Computed values

a mean-field microkinetic model on RPBE//rev-vdW-DF2 (worse than guessing on published processes) predicts that a two-step thermal ALD recipe for Ru on Ru(101̄1) (Ru(η4-C4H6)(PhEt) → HCOOH) (doses: 10 Pa for 2 s then 100 Pa for 10 s, with 5 s purges, PhEt: ethylbenzene) (remark: this model missed its lab check; the precursor already loosens a ligand as it lands; the model has no sink for the precursor's carbon, so any that stays limits growth; self-limited growth; not yet steady) has a net Ru deposition per ALD cycle at 300 °C of 0.74 atoms/nm².